At the HSE06 with spin-orbit coupling where it matters, at 300 K level, PtGeTe (space group P2$_1$3) shows a density of states effective mass for electrons m$_{de}$ with the HSE06 hybrid functional of 1.49 m₀. At the HSE06 with spin-orbit coupling where it matters, at 300 K level, In2TiO5 (space group Pnma) (carriers: electrons) shows a density of states effective mass for electrons m$_{de}$ with the HSE06 hybrid functional of 0.32 m₀. At the HSE06 with spin-orbit coupling where it matters, at 300 K level, AgBiP$_2$Se$_6$ (space group R-3) (carriers: electrons) shows a density of states effective mass for electrons m$_{de}$ with the HSE06 hybrid functional of 2.31 m₀. At the HSE06 with spin-orbit coupling where it matters, at 300 K level, AgCd$_2$InSe$_4$ (space group I-42m) shows a density of states effective mass for electrons m$_{de}$ with the HSE06 hybrid functional of 0.10 m₀. According to HSE06 with spin-orbit coupling where it matters, at 300 K, Ga$_4$GeSb$_2$Se (space group I-42m) has a density of states effective mass for electrons m$_{de}$ with the HSE06 hybrid functional of 0.11 m₀. At the HSE06 with spin-orbit coupling where it matters, at 300 K level, open-framework Si (Si24) (space group Cmcm) shows a density of states effective mass for electrons m$_{de}$ with the HSE06 hybrid functional of 1.29 m₀. According to HSE06 with spin-orbit coupling where it matters, at 300 K, spinel ZnIn2O4 (space group Fd-3m) has a density of states effective mass for electrons m$_{de}$ with the HSE06 hybrid functional of 0.24 m₀. According to HSE06 with spin-orbit coupling where it matters, at 300 K, hafnium oxysulfide (space group P2$_1$3) has a density of states effective mass for electrons m$_{de}$ with the HSE06 hybrid functional of 2.75 m₀. At the HSE06 with spin-orbit coupling where it matters, at 300 K level, LaZnPO (space group P4/nmm) shows a density of states effective mass for electrons m$_{de}$ with the HSE06 hybrid functional of 0.32 m₀. According to HSE06 with spin-orbit coupling where it matters, at 300 K, Ag2HgSnTe2Se2 (space group C2) (carriers: electrons) has a density of states effective mass for electrons m$_{de}$ with the HSE06 hybrid functional of 0.06 m₀. At the HSE06 with spin-orbit coupling where it matters, at 300 K level, stannite-type CuZn$_2$GaSe$_4$ shows a density of states effective mass for electrons m$_{de}$ with the HSE06 hybrid functional of 0.13 m₀. According to HSE06 with spin-orbit coupling where it matters, at 300 K, Ca$_4$ZnO$_5$ (space group C2/m) (carriers: both) has a density of states effective mass for electrons m$_{de}$ with the HSE06 hybrid functional of 0.42 m₀ and a valence-band DOS effective mass m$_d$* from HSE06 of 6.05 m₀. According to HSE06 with spin-orbit coupling where it matters, at 300 K, RhSbSe (space group P2$_1$3) has a density of states effective mass for electrons m$_{de}$ with the HSE06 hybrid functional of 3.13 m₀. At the HSE06 with spin-orbit coupling where it matters, at 300 K level, Sb2AsS2 (space group C2/m) (carriers: electrons) shows a density of states effective mass for electrons m$_{de}$ with the HSE06 hybrid functional of 0.44 m₀. At the HSE06 with spin-orbit coupling where it matters, at 300 K level, PbGa$_2$O$_4$ (space group Ama2) shows a density of states effective mass for electrons m$_{de}$ with the HSE06 hybrid functional of 2.03 m₀. According to HSE06 with spin-orbit coupling where it matters, at 300 K, SnF$_3$ (space group Fm-3m) has a density of states effective mass for electrons m$_{de}$ with the HSE06 hybrid functional of 1.30 m₀.